Task: estimate the DFT-PBE result for CdHgS2 [P3m1].
Answer: volume 26.5 Å^3/atom

Q: What does DFT-r2SCAN give for MnFeCoNi [Pmm2] (remark: not the ground state)?
A: The magnetic moment per atom is 2.08 μB per atom.
Experimentally, MnFeCoNi (fcc, Fm-3m) has a saturation moment per atom of 0.19 μB (as-cast, not at 0 K).

Task: estimate the SevenNet-l3i5 (machine-learned potential) result for Cu4NH [P-43m].
Answer: formation energy per atom 0.42 eV per atom

Q: What does DFT-PBE give for dipalladium silicide [Fm-3m] ((001) plane strained biaxially by +1.5%) (remark: without LO-TO splitting)?
A: The highest-frequency Γ mode without LO–TO splitting is 303 1/cm.